DFT results

According to PET-MAD-S 1.6 (machine-learned potential), KTlI$_{2}$ (P-3m1) has a bulk modulus of 13 GPa.